{"compound": "underdense amorphous InGaZnO4 of density 5.24 g/cm³", "system": "Zn atom (bonded to 3 O; 3.28 Å from the defect) at an O vacancy holding one H (charge -1; as H on metal; the missing O was bonded to 2 Ga and 1 Zn; nearest metals Ga at 2.0 Å, Ga at 2.2 Å, In at 2.6 Å, Zn at 2.6 Å and Ga at 3.3 Å)", "method": "r2SCAN meta-GGA", "remark": "not checked against measurements; a learned potential made the glass; it may ionize in a larger cell; metals trap two of the electrons, and in HSE06 such forms are almost never as stable as charge +1; without the cell's charged background, about 0.2 eV higher per unit of positive charge; with the core hole its sign may differ", "initial-state Zn 1s binding-energy shift (relative to its element's mean in the defect-free film) [eV]": 0.74, "initial-state Zn 1s binding-energy shift (relative to the same atom without the defect) [eV]": 0.04}